Simulation summary

Compound & Case & Functional & Remark & Barrier height ΔE‡ referenced to the adsorbed reactant state [eV] & Transition-state energy relative to the separated reactants [eV] & Reverse activation energy relative to the adsorbed products [eV] & Maximum rise in energy from any state to a later one on the full reaction and desorption profile [eV] \\
\hline
(10-10) surface of β-Si3N4 covered with NH2 (4.5 nm⁻²) and NH (4.5 nm⁻²) & reaction NH2* + aniline → NHPh* + NH3 (surface group's replacement), in-plane supercell area of 1.32 nm² & r2SCAN+rVV10 & not checked against measurements & 1.73 & 0.86 & 1.28 & 1.73 \\